DFT results

HgMo3Te2Se4 (P-6m2)
functional: HSE06 with spin-orbit coupling
difference between the direct and fundamental band gaps (HSE06+SOC): 0.47 eV
spin–orbit lowering of the HSE06 gap E_g: 0.02 eV

HfS3 (P2_1/m)
functional: HSE06 with spin-orbit coupling
difference between the direct and fundamental band gaps (HSE06+SOC): 0.04 eV
spin–orbit lowering of the HSE06 gap E_g: 0.02 eV

AgInTe (Pnma)
functional: HSE06 with spin-orbit coupling
difference between the direct and fundamental band gaps (HSE06+SOC): 0.62 eV
spin–orbit lowering of the HSE06 gap E_g: 0.11 eV

AgBi2Se3Cl (P21/m)
functional: HSE06 with spin-orbit coupling
difference between the direct and fundamental band gaps (HSE06+SOC): 0.23 eV
spin–orbit lowering of the HSE06 gap E_g: 0.28 eV